tetragonal Mg4LaAl3 (P4/mmm, #123) by GGA-PBEsol → DOS near EF (about ±0.2 eV) 0.390 states/eV per atom
orthorhombic FeSn2 (Fddd, #70), FM spin arrangement by DFT-LDA (remark: doubtful: it includes the strain energy of another functional's geometry) → formation energy 0.0 eV per atom